First-principles data

Sb1 Se5 W3 (Cm) by r²SCAN+rVV10 => atomic volume 21.2 Å³/atom
(101) N4 O1 Si1 Th1 Y2 surface (I4/mcm) by DFT-r2SCAN => specific surface energy 1.67 J/m²
O1 S1 W1 (R3m) by r²SCAN+D4 => theoretical density 8.89 g/cm³, energy above the convex hull of competing phases 131 meV/atom
Al3 Fe1 Nb1 Sc1 (Cm) by DFT-r2SCAN (remark: the magnetic order is undecided) => magnetization M 0.00 μ_B/atom